DFT results

Q: What does r²SCAN+rVV10 give for the reaction Al-N + NH3 → Al-NH2 + H-N of one molecule with one Al-N bond in Al3O3N in the amorphous state (at one 2.04 Å bond picked for a low transition state, with the attacked Al bonded to 1 O and 3 N, and the leaving N to 4 Al at angles of 107°, 110° and 112° to the bond, in the product) (remark: a learned potential made the glass; other bonds change too)?
A: The distance from the attacked Al to the leaving N is 3.51 Å, the distance from the attacked Al to the molecule's N is 1.89 Å, the distance from the molecule's N to the transferred H is 3.37 Å and the distance from the leaving N to the transferred H is 1.02 Å.